crystal; method; remark; result
diffusion of phosphorus in bulk iridium; r2SCAN; this method missed its lab check; "excess energy of P on a substitutional site over the most favorable P configuration there 0.00 eV; E(P_Ir + V_Ir pair) − E(most stable P state there) 0.58 eV"
P diffusion along the (10-13)[1-210] symmetric tilt grain boundary in hcp Ru; PBEsol; the same calculation in r2SCAN missed its lab check; "excess energy of P on a substitutional site over the most favorable P configuration there 0.00 eV; E(P_Ru + V_Ru pair) − E(most stable P state there) 1.66 eV; energy difference between the P interstitial or interstitialcy and the most stable state of P there 0.40 eV"